r²SCAN+rVV10 run on W(110)-(2×1) with 0.5 ML of O in threefold hollow sites, surface W atom (bonded to 2 O and 10 W; 1.1 Å below the surface's top heavy atom; one of 8 alike) finished: min. W-O bond distance = 2.05 Å, length of the longest tungsten–oxygen bond = 2.07 Å, shortest W–W bond length = 2.63 Å, maximum W–W bond length = 3.19 Å